Calculated properties

- NiK3H4Br in P4/nmm, tetragonal: r2SCAN volume 20.1 Å³ per atom
- Si7As5(001) surface in P2/m, monoclinic: r2SCAN surface energy 0.28 J/m²